Computed values

Within DFT (PBEsol), Sc<sub>2</sub>Hf<sub>2</sub>O<sub>7</sub> (No. 12) (remark: without LO-TO splitting) is found to have a highest optical phonon frequency at Γ of 914 1/cm.
Within CAM-B3LYP, InAl<sub>3</sub>AsBi<sub>3</sub> (No. 38) (on the lattice of InAl3AsSb3) is found to have a calculated bandgap energy of 2.7 eV.
La2Co4Ge3As (Amm2) (on the lattice of La2Co4Sb3As) was studied in r2SCAN meta-GGA, where its net spin moment equals 0.4 μB per atom.
MnBi<sub>2</sub>O<sub>6</sub> (No. 162) was studied in r2SCAN meta-GGA (remark: not the ground state), where its average volume per atom equals 12 Å³/atom.
Within r2SCAN meta-GGA, ZnRhF6 (R-3) (+2.4% biaxial strain in the (0001) plane, other dimensions held) is found to have a mean nearest-neighbour (NN) spacing of 1.935 angstrom, a minimum first-shell distance around Rh of 1.923 angstrom and a longest Rh–neighbour distance in the first coordination sphere of 1.923 angstrom.
Within r2SCAN meta-GGA, Y<sub>2</sub>CN<sub>2</sub>O<sub>2</sub> (No. 164) (+4.5% shear strain between [11-20] and [1-100]) is found to have a strain-induced change in total energy of 4.335 meV/atom and a shear stress of 2.207 GPa.
Ba<sub>2</sub>La<sub>2</sub>Ag<sub>2</sub>SeS<sub>5</sub> (No. 8) was studied in r2SCAN meta-GGA, where its average volume per atom equals 27 Å³/atom.
Within DFT (PBEsol), ordered In<sub>0.25</sub>Ga<sub>0.75</sub>As (No. 160) is found to have a lowest q = 0 optical phonon frequency ν<sub>opt</sub> (minus sign if imaginary) of 39.47 1/cm.
Pt<sub>2</sub>Ag<sub>3</sub> (No. 71) was studied in HSE06 hybrid DFT, where its E<sub>f</sub> equals 0.0 eV/atom.
Ga<sub>2</sub>NAs (No. 156) (-1% biaxial strain in the (0001) plane) was studied in rMS-RPBEl, where its calculated bandgap energy equals 0.0 eV.
Within DFT (PBEsol), TaMoSiC3 (P3m1) is found to have an average volume per atom of 12 Å³/atom.
Within DFT (PBEsol), Ta<sub>2</sub>O<sub>5</sub> (No. 65) (started as P2/m) is found to have an E<sub>f</sub> of -2.9 eV/atom. Experimentally, Ta2O5 (β, orthorhombic) has a formation enthalpy of -2047.3 kJ/mol.
Li<sub>4</sub>HgN<sub>2</sub> (No. 166) was studied in WC, where its calculated smallest valence-to-conduction band gap at the same k-point equals 1.304 eV.
Be<sub>2</sub>SnSiP<sub>4</sub> (No. 82) was studied in MACE-MPA-0 (machine-learned potential), where its shear modulus (VRH average) equals 46.83 GPa, its E<sub>VRH</sub> equals 116.9 GPa, its stiffness matrix element C11 equals 117.5 GPa, its stiffness matrix element C12 equals 56.52 GPa, its stiffness matrix element C13 equals 57.26 GPa and its stiffness matrix element C33 equals 118.8 GPa.
Y<sub>2</sub>TaNbSe<sub>8</sub> (No. 5) was studied in r2SCAN meta-GGA (remark: without LO-TO splitting), where its highest optical phonon frequency at Γ equals 277 1/cm.
Zn<sub>3</sub>STe<sub>2</sub> (No. 44) was studied in r2SCAN+rVV10, where its conduction-band effective mass equals 0.14 m₀.
Within DFT (PBEsol), Li<sub>4</sub>BaAs<sub>2</sub> (No. 166) is found to have a calculated smallest valence-to-conduction band gap at the same k-point of 1.149 eV.
Li<sub>2</sub>CdI<sub>4</sub> (No. 111) (+2.4% biaxial strain in the (001) plane) was studied in DFT (PBEsol), where its strain-induced change in total energy equals 0.997 meV/atom and its half-trace of the in-plane stress tensor (compression negative) equals 0.189 GPa.
Within r2SCAN meta-GGA, BeCuP (F-43m) is found to have an average volume per atom of 13 Å³/atom.
Within HSE06 hybrid DFT, ordered Mo<sub>1.5</sub>W<sub>1.5</sub>Pt (No. 155) (remark: doubtful) is found to have a density of electronic states g(E) within roughly 0.2 eV on either side of the Fermi level of 0.743 states/eV per atom.
Within PET-OMat-S+D3(BJ) (machine-learned potential), SrPdCl<sub>4</sub> (No. 140) is found to have a stiffness matrix element C44 of 12.57 GPa, a highest Γ-point phonon frequency of the simulation cell of 307.5 1/cm, a Poisson's ratio from the Hill-averaged bulk and shear moduli of 0.343, a longitudinal wave speed c<sub>L</sub> in a polycrystal of 3.911 km/s, a polycrystalline shear wave velocity of 1.910 km/s and a Θ<sub>D</sub> (elastic) of 218.0 K.
HgSnN<sub>2</sub> (No. 122) was studied in mTASK, where its calculated bandgap energy equals 0.0 eV.
Within DFT (PBEsol), ZrTi<sub>2</sub>N<sub>3</sub> (No. 155) is found to have an E<sub>f</sub> of -1.8 eV/atom.
TaPdS<sub>2</sub> (No. 187) (on the lattice of VPdS2) was studied in LDA+SOC, where its density of electronic states g(E) within roughly 0.2 eV on either side of the Fermi level equals 0.379 states/eV per atom and its Fermi-surface average of v<sub>F</sub> equals 4.557 10⁵ m/s.
NaMgSb (No. 216) was studied in WC, where its directional harmonic mean hole mass ⟨1/m<sub>h</sub>*⟩⁻¹ equals 0.218 m₀.
Ga<sub>3</sub>AlN<sub>3</sub>P (No. 160) (+2% biaxial strain in the (0001) plane, other dimensions held) was studied in M05, where its calculated smallest valence-to-conduction band gap at the same k-point equals 1.741 eV.
InSi<sub>3</sub>C<sub>3</sub>N (No. 6) was studied in DFT (PBEsol), where its static relative permittivity equals 11.
Within MS2, BaZn (No. 166) is found to have an average volume per atom of 39 Å³/atom.
Within SOGGA, YRh3Sn2 (P6mm) is found to have an average volume per atom of 19 Å³/atom.
Within r2SCAN meta-GGA, SrPbF<sub>6</sub> (No. 225) (remark: without LO-TO splitting) is found to have a highest optical phonon frequency at Γ of 564 1/cm.
RbCdAsBr<sub>3</sub>Cl<sub>3</sub> (No. 1) was studied in PBE0+SOC, where its average volume per atom equals 34 Å³/atom.
Within DFT (PBEsol), Al2SeSTe (Cc) (on the lattice of Ga2SeSTe) is found to have a calculated bandgap energy of 2.5 eV.